Calculated properties

Compound, System, Method, Highest occupied level relative to vacuum on the atom side [eV], Lowest unoccupied molecular orbital (LUMO) energy with respect to the vacuum on the atom's side of the sheet [eV]
Hf adatom on free-standing O-doped 1H-MoS2 monolayer (one upper-face S replaced by O), "adsorption from the upper side, 81 sheet atoms per supercell", r2SCAN+rVV10, -4.47, -4.09
"free-standing h-BN monolayer with one six-membered ring removed, plus one Ru adatom", "adsorption minimum, periodically repeated 66-atom sheet", HSE06+rVV10 on r2SCAN+rVV10 geometries, -5.37, -3.63
"one Mo adatom on 2% biaxially tensile-strained free-standing monolayer 1H-MoS2 with two S vacancies, one on each face, as near as they can be", "adsorption minimum, periodically repeated 79-atom sheet", r2SCAN+rVV10, -5.53, -4.80
"Ru adatom on free-standing 1H-WSe2 monolayer with a WSe_3 vacancy cut from the upper face, one W removed with three of its Se neighbours", "adsorption from the upper side, 77 sheet atoms per supercell", HSE06+rVV10 on r2SCAN+rVV10 geometries, -5.46, -4.61
isolated Ag atom on free-standing monolayer h-BN with a four-atom hole (one N and its 3 neighbours) passivated by one H on each of its 6 rim atoms, "adsorption minimum, periodically repeated 74-atom sheet", HSE06+rVV10 on r2SCAN+rVV10 geometries, -4.84, -3.30
one Nb atom on a freestanding ML h-BN membrane with a tetra-vacancy (N site and its three nearest-neighbour sites empty), "adsorption minimum, periodically repeated 68-atom sheet", HSE06+rVV10 on r2SCAN+rVV10 geometries, -6.38, -4.47
one Zr atom on a free-standing trigonal-prismatic (1H) WS2 monolayer lacking one S atom in the upper face and the S atom directly beneath it, "adsorption minimum, periodically repeated 79-atom sheet", r2SCAN+rVV10, -5.21, -3.89
one Re atom on a freestanding ML h-BN membrane with a tetra-vacancy (N site and its three nearest-neighbour sites empty), "adsorption minimum, periodically repeated 68-atom sheet", r2SCAN+rVV10, -5.85, -5.38
one In atom on a free-standing trigonal-prismatic (1H) MoSe2 monolayer with two adjacent Se top-bottom pairs missing, "adsorption minimum, periodically repeated 77-atom sheet", HSE06+rVV10 on r2SCAN+rVV10 geometries, -5.25, -4.43
one Mo atom on a free-standing trigonal-prismatic (1H) WSe2 monolayer with two adjacent Se top-bottom pairs missing, "adsorption minimum, periodically repeated 77-atom sheet", HSE06+rVV10 on r2SCAN+rVV10 geometries, -5.33, -4.14
"one Ir atom on free-standing pristine monolayer 1H-MoS2, at 6% biaxial tension", "where it lands, in a periodic sheet of 81 atoms", HSE06+rVV10 on r2SCAN+rVV10 geometries, -6.10, -5.15
"V single atom on pristine GaSe monolayer, free-standing", "adsorption minimum, periodically repeated 64-atom sheet", r2SCAN+rVV10, -3.86, -3.41